When a Zn atom (with a share of the trapped electrons; neighbours O at 1.93, 2.02 and 2.24 Å; nearest metal Zn at 2.42 Å; 3.48 Å from the defect) at interstitial H (charge -1; as a hydroxyl; nearest metals In at 2.7 Å, In at 2.8 Å, Ga at 3.2 Å, In at 3.5 Å and Zn at 3.5 Å) in a-InGaZnO4 (cooling rate 270 K/ps) is calculated with HSE06 ΔSCF on r2SCAN geometries (remark: not checked against measurements; a learned potential made the glass; it may ionize in a larger cell; metals trap two of the electrons, and in HSE06 such forms are almost never as stable as charge +1; without the cell's charged background, about 0.2 eV higher per unit of positive charge), the Zn 2p binding energy relative to the average for zinc in the defect-free film is -0.29 eV.